Calculated properties

cubic aluminum arsenide, aluminum-site copper (Cu_{Al}) | DD-RSH-CAM | shortest Cu–As bond length, q = -1: 2.44 angstrom | off-center displacement of Cu (charge state -1): 0.00 angstrom | shortest Cu–As bond length, q = -2: 2.40 angstrom | off-center displacement of Cu (charge state -2): 0.01 angstrom